At the GGA-PBEsol level, C1 Hf1 O1 Ti1 in R3m (at the lattice parameters of TiHfCN) shows a DOS near E$_{F}$ (about ±0.2 eV) of 0.341 states/eV per atom, a mean Fermi velocity ⟨v$_{F}$⟩ of 5.637 10⁵ m/s, a direction-averaged ω$_{p}$ of 5.700 eV, an intraband plasma frequency ω$_{p}$ (E ∥ ab) of 6.453 eV, a c-axis Drude plasma frequency of 3.765 eV and an orientationally averaged ρλ figure of merit of 10.30 10⁻¹⁶ Ω m².